[AM05] HgCd4Se4Te (Imm2) (remark: doubtful: it includes the strain energy of another functional's geometry): formation energy = -0.46 eV/atom
[DFT (LDA)] HfMgPtZn (No. 216), (001) plane strained biaxially by -0.75%: volume = 15.9 Å³/atom
[DFT (r2SCAN)] NbVF6 (I4/mmm), +1.5% biaxial strain in the (001) plane: net magnetic moment = 0.00 μB/atom
[PET-MAD-S 1.6 (machine-learned potential)] ordered Ba0.5Ca0.5NbB4 (No. 71): volume = 11.2 Å³/atom
[r²SCAN+D3(BJ)] LuHTeSe (Pm), on the lattice of YHTeSe (remark: without LO-TO splitting): highest zone-center phonon frequency = 2376 cm-1
[DFT-PBEsol] ordered Cs0.5Rb0.5GaO2 (No. 82): elastic constant C33 = 71.66 GPa, elastic constant C44 = 30.68 GPa, Poisson's ratio (Hill average) = 0.329, longitudinal speed of sound in a polycrystal = 4.494 km/s, transverse speed of sound in a polycrystal = 2.271 km/s, elastic Debye temperature = 295.9 K
[DFT-PBEsol] AgAl2Cu (No. 119), keeping the AgCuZn2 lattice: resistivity from phonons at 300 K (in the basal plane) = 7.715 μΩ cm, resistivity from phonons at 300 K (along c) = 10.06 μΩ cm, electron-phonon coupling constant λ = 0.403, electrons' mean free path at 300 K = 11.03 nm
[PET-OMat-S+D3(BJ) (machine-learned potential)] C6N4 (No. 14), pressurized to 0.5 GPa: lowest optical phonon at the zone centre (negative if imaginary) = 48.90 cm⁻¹
[DFT (r2SCAN)] ordered MgBiS2Br0.5Cl0.5 (No. 8): static dielectric constant = 20.6
[PET-OMat-S (machine-learned potential)] Ca2LaNi (No. 99): formation energy = -0.08 eV/atom
[vdW-DF2] AlCoRhZr (No. 216) (remark: not the ground state): formation energy = -0.74 eV/atom
[hybrid DFT (HSE06)] Ta4AsP7 (P1): formation energy = -0.79 eV/atom
[DFT-PBEsol] GaGe2SrZn (No. 119): resistivity times mean free path, ρλ (in the basal plane) = 14.30 10⁻¹⁶ Ω m², resistivity times mean free path, ρλ (along c) = 29.72 10⁻¹⁶ Ω m², Poisson's ratio (Hill average) = 0.391
[DFT (r2SCAN)] La2Ni3Sn (No. 187), keeping the La2Ni3Ge lattice: mean distance to the nearest neighbour = 2.593 Å, mean distance from the Sn site to its 3 nearest neighbours = 2.377 Å
[PET-OMat-S (machine-learned potential)] Al2CoCu (No. 26): shear modulus (Hill average) = 49.89 GPa, Young's modulus (Hill average) = 132.9 GPa, Poisson's ratio (Hill average) = 0.332, longitudinal speed of sound in a polycrystal = 5.867 km/s, transverse speed of sound in a polycrystal = 2.943 km/s, elastic Debye temperature = 421.0 K
[DFT-PBEsol] SnPbMg2SeTe3 (Pm) (remark: doubtful): mean electronic relative permittivity = 9.807, long-wavelength refractive index (mean over directions) = 3.132
[DFT (r2SCAN)] Cu6NiPt (No. 123): density of states within about 0.2 eV of the Fermi level = 0.499 states/eV per atom
[DFT (r2SCAN)] ordered BaZr0.5Ti0.5S3 (No. 225): density = 4.218 g/cm³, mean distance to the nearest neighbour = 2.632 Å, lattice constant a = 9.846 Å, mean distance from the S site to its 2 nearest neighbours = 2.461 Å
[DFT-PBEsol] Ba2TlInSb2 (Cm): longitudinal speed of sound in a polycrystal = 2.974 km/s, transverse speed of sound in a polycrystal = 1.681 km/s, elastic Debye temperature = 167.5 K
[hybrid DFT (HSE06)] MgCd2SeSTe (Cm): lattice constant a = 14.37 Å, lattice constant b = 4.349 Å, lattice constant c = 6.137 Å, density = 4.669 g/cm³, mean distance to the nearest neighbour = 2.565 Å, β of the conventional cell = 115.2 °
[r²SCAN+rVV10] V3AlC2 (P63/mmc): formation energy = -0.65 eV/atom
[HSEsol] AlCa3N3 (No. 123): volume = 15.9 Å³/atom
[hybrid DFT (HSE06)] ordered BaZr0.5Ti0.5N2 (No. 99), (001) plane strained biaxially by -1.2%: calculated smallest direct gap = 1.961 eV, energy relative to the unstrained cell = 3.346 meV/atom, mean in-plane stress, positive in tension = -2.648 GPa
[SCAN] HfNb2 (No. 187): calculated band gap = 0.00 eV